Computed values

* reaction RuCp2(g) + 5 H2(g) → Ru(s) + 5 C2H4(g): r2SCAN+rVV10//rev-vdW-DF2 (remark: this method missed its lab check, putting depositions too far uphill) ΔG$_{rxn}$ (200 °C, each gas at 1 bar) 0.15 eV, ΔG$_{rxn}$ (300 °C, each gas at 1 bar) 0.09 eV, ΔG$_{rxn}$ (400 °C, each gas at 1 bar) 0.05 eV
* decomposition of Ni(PF$_3$)$_4$(g) into Ni(s) and 4 PF$_3$(g): RPBE//rev-vdW-DF2 (remark: this method missed its lab check, putting depositions too far uphill) ΔG$_{rxn}$ (200 °C, each gas at 1 bar) -1.11 eV, ΔG$_{rxn}$ (300 °C, each gas at 1 bar) -1.59 eV, ΔG$_{rxn}$ (400 °C, each gas at 1 bar) -2.06 eV